First-principles data

crystal, symmetry, system, method, remark, isotropic ¹⁷O hyperfine coupling a [MHz], axial ¹⁷O hyperfine coupling b (A∥ = a + 2b) [MHz]
alpha-Al2O3, R-3c, "vanadium (V, which isn't a vacancy) on Al's site, charge +1, spin 1/2, about C1 symmetry, nucleus: O with 3 Al at 1.87 to 2.00 Å and 1 V at 2.00 Å, 2.0 Å from the atom with the most spin", r2SCAN on HSE06 geometries, in a test radical the isotropic part was over 25% off the all-electron value, -2.75, -3.14